{"formula": "In4AsN3", "sg": "P-43m", "case": "+0.75% uniaxial strain along [111]", "xc": "GGA-PBE", "lattice constant a [Å]": 5.332, "mass density [g/cc]": 6.313, "nearest-neighbor distance averaged over all atoms [Å]": 2.279, "shortest N–X distance (X in the first shell) [Å]": 2.243, "largest N–ligand distance in the first coordination shell [Å]": 2.250, "average lateral strain [%]": -0.202}
{"formula": "monoclinic hafnium titanate", "sg": "P2/c, monoclinic", "xc": "GGA-PBEsol", "calculated energy band gap [eV]": 3.08, "measured": "HfTiO4 (orthorhombic, Pbcn): optical gap = 3.42 eV (film, as deposited, indirect allowed transition, XPS Hf:Ti 0.48:0.52, optical absorption)"}